Within PET-OMAD-S (machine-learned potential), zinc-blende Si$_{0.5}$Ge$_{0.5}$ is found to have a Hill-averaged shear modulus G$_{H}$ of 46.46 GPa, an E$_{VRH}$ of 116.0 GPa, an elastic stiffness coefficient c$_{11}$ of 121.0 GPa, an elastic stiffness coefficient c$_{12}$ of 54.41 GPa and an elastic stiffness coefficient c$_{44}$ of 58.06 GPa.